{"compound": "BaAg2Te2Se6", "space_group": "P-1", "method": "r2SCAN + spin-orbit coupling", "VB spin splitting [meV]": 0.00, "linear-in-k valence-band spin-splitting parameter [eV Å]": 0.00, "energy separation of the spin-split conduction bands [meV]": 0.00, "conduction band spin splitting parameter αc [eV Å]": 0.00}
{"compound": "sodium actinium tantalum sulfide (NaAc2TaS6)", "space_group": "R-3", "method": "r2SCAN + spin-orbit coupling", "VB spin splitting [meV]": 0.00, "linear-in-k valence-band spin-splitting parameter [eV Å]": 0.00, "energy separation of the spin-split conduction bands [meV]": 0.00, "conduction band spin splitting parameter αc [eV Å]": 0.00}